Zn₅Ca (0001) [P6/mmm, #191]
functional: r²SCAN
γ_surf: 1.20 J m-2

Ti₄CN (001) [Imma, #74]
functional: r²SCAN
γ_surf: 1.95 J m-2